Simulation summary

Formula  Symmetry  Case  Functional  Remark  Result
hydroxylated α-Al2O3(0001), with 15.3 bridging OH per nm²  -  reaction O-AlCl2* + H2O → O-AlCl(OH)* + HCl (co-reactant's ligand exchange; following O-H* + AlCl3 → O-AlCl2* + HCl; the grafted Al is bonded to one O and two OH of the surface), 1.37 nm² cell  RPBE//r2SCAN+rVV10  r2SCAN+rVV10 missed its lab check on barriers; a lower path may exist; the products lie above the transition state; the saddle covers only part of the step  activation barrier (from the adsorbed state) 0.19 eV; transition-state energy (relative to the separated reactants) 0.04 eV; overall barrier (largest rise from any state to a later one, desorption included) 0.36 eV
initially bare monoclinic HfO2(-111), after replacing 10.7 O per nm² by S  -  reaction O(surface) + 1/2 S2(g) → S(surface) + 1/2 O2(g), 1.31 nm² cell  HSE06//r2SCAN+rVV10  not checked against measurements; a rebuilt layer, which a real surface needn't reach  mean reaction energy (from zero up to this coverage) 2.16 eV
C at the coincidence interface of Mo(110) with N-terminated WC-type TaN(0001)  -  one solute atom per 1.05 nm², matched at 15:14 surface cells, rotated by 0.4°, TaN strained by 1.4% and -0.7%  RPBE  the same calculation in r2SCAN missed its lab check; an idealized interface, with no sites tried inside the TaN; the fracture surfaces are metastable  Rice-Wang change in the work of separation per solute atom (negative if embrittling) (solute on the Mo fracture surface) 0.06 eV
OH⁻ + Be(OH) fragmentation channel in DEA to gaseous Be(OH)₂  -  -  ωB97M-V//ωB97X-D3(BJ)  not checked against measurements  thermochemical threshold energy at 0 K 4.26 eV
bare Si0.5Ge0.5(100), with buckled dimers (p(2×2))  -  C atom (bonded to 2 O and C) of intact adsorbed acetic acid, coverage 0.82 per nm²  PBEsol ΔSCF on r2SCAN+rVV10 geometries  not checked against measurements; one random arrangement of the alloy; less sure, as electrons probably drifted into a level that the hole pulls down  core-level C 1s binding-energy shift (relative to C bonded to 2 O and C in gaseous AcOH) -1.97 eV
Cu  Fm3̄m  interstitial C paired with Mg substituting for Cu, separated by 3.03 Å, 3 host atoms adjacent to both, 6 Cu around C, 108-site supercell  r²SCAN  not checked against measurements  binding energy (positive if they attract) 0.139 eV
CH₃CH(CH₃)OH* → CH₃C(CH₃)OH* + H* on Mo(110)  -  -  harmonic transition-state theory on rev-vdW-DF2  this method missed its lab check on barriers  log10 of the forward rate constant in s⁻¹ (200 °C) 5.0; log10 of the forward rate constant in s⁻¹ (300 °C) 6.3; log10 of the forward rate constant in s⁻¹ (400 °C) 7.3; log10 of the backward rate constant in s⁻¹ (300 °C, per site at unit coverages) 3.9; log10 of the reaction probability per collision from the gas (300 °C) -1.9
Si(110):H with one Si–H bond per top-layer atom  -  reaction BuSH → SBu* + H* (by S-H scission, opening one of the surface's Si-Si bonds; BuSH = butanethiol), 10 Pa gas pressure, 1.25 nm² cell  transition-state theory on ωB97M-V//r2SCAN+rVV10  r2SCAN+rVV10 missed its lab check on sticking probabilities  log10 of the rate constant of the reaction from the adsorbed state in s⁻¹ (250 °C) -5.4
pair of neutral F and Ca atoms in vacuum  -  lowest state found, a positive value means Ca is the positive end of the dipole  scalar-relativistic r2SCAN  -  dipole moment (1.5 Å apart) 0.27 D; dipole moment (1.6 Å apart) 0.87 D
amorphous SiO₂ surface with an OH density of 4.1 nm⁻²  -  reaction [C4H7O2]* + Hf(NMe2)4 → NMe2* + [C4H7O2]Hf(NMe2)3 (Hf(NMe2)4 = tetrakis(dimethylamido)hafnium) at a full inhibitor layer of butanoic acid (bound by nPrCOOH + OH* → C4H7O2* + H2O; 3.4 per nm²), less one molecule per cell,, 1.45 nm² supercell  r2SCAN+rVV10  an unconfirmed saddle; one patch of a glass that a learned potential made; the slab has a lower form  Bader charge of the reacting Si atom at the transition state 3.30 e; Bader charge of the reacting O atom at the transition state -1.32 e; Bader charge of the reacting Hf atom at the transition state 2.47 e; Bader charge of the reacting N atom at the transition state -1.23 e
NbNiB  Cmcm  r2SCAN structure, axes c < a < b  r2SCAN+SOC  -  ballistic conductance per area (across the (111) plane) 0.517 ×10¹⁵ S/m²
HfF₄(100) plus one HfF₄ unit  -  ligand transfer F* + SiHCl(CH3)2 → Cl* + SiHF(CH3)2, which hands Cl to the added Hf atom (originally bonded to 6 F), 1.52 nm² surface cell  transition-state theory on rev-vdW-DF2//r2SCAN+rVV10  r2SCAN+rVV10 missed its lab check on barriers  log10 of the rate of crossing the barrier in s⁻¹ (from the gas at 1 Torr, per free site, 150 °C) -1.8; log10 of the rate of crossing the barrier in s⁻¹ (from the gas at 1 Torr, per free site, 250 °C) -1.5; log10 of the rate of crossing the barrier in s⁻¹ (from the gas at 1 Torr, per free site, 350 °C) -1.2; log10 of the rate constant of crossing the barrier in s⁻¹ (from the adsorbed state, 150 °C) 3.8; log10 of the rate constant of crossing the barrier in s⁻¹ (from the adsorbed state, 250 °C) 5.4; log10 of the rate constant of crossing the barrier in s⁻¹ (from the adsorbed state, 350 °C) 6.5
gas-phase dissociative electron attachment e⁻ + InH3(OMe2) → InH3⁻ + Me2O  -  -  PBE0-D3(BJ)//ωB97X-D3(BJ)  not checked against measurements  thermochemical threshold energy at 0 K -0.06 eV
the gas-phase dissociation InMe2(SiMe3)⁺ → InMe(SiMe3)⁺ + CH3  -  -  ωB97M-V//ωB97X-D3(BJ)  not checked against measurements  dissociation energy at 0 K 0.78 eV
reaction Pt(acac)2(g) + SiH3CH3(g) → PtSi(s) + 2 CH3C(O)CHCCH2(g) + HCHO(g) + 2 H2(g) + H2O(g)  -  acac: acetylacetonate  rev-vdW-DF2  this method missed its lab check, putting depositions too far uphill  electronic reaction energy 2.88 eV; reaction free energy with each gas at 1 bar (200 °C) -0.61 eV; reaction free energy with each gas at 1 bar (300 °C) -1.24 eV; reaction free energy with each gas at 1 bar (400 °C) -1.87 eV
NiSi(010) (clean surface, Pnma indexing, b = shortest axis)  -  C atom (in C5CrO5; bonded to O and Cr, and to Ni of the surface) of reacted Cr(CO)6 (split into C5CrO5 (on Ni and Si) and CO (on Ni)), θ = 0.89 nm⁻²  r2SCAN+rVV10  the thin slab distorts; the surface is metastable, as it has a lower form; other products may be lower  bond length C-O 1.16 Å; bond length C-Cr 2.04 Å; bond length C-Ni (to the surface) 1.98 Å; height above the adsorbate-free surface's top heavy atom 2.2 Å